Calculated properties

Ir₄V₂Ti₂ScY (space group No. 21), -3% biaxial strain in the (001) plane / MACE-MPA-0 (machine-learned potential) (remark: doubtful: it relaxed to a cell whose proportions differ from the given one's by over 8%) / atomic volume 17.9 Å³ per atom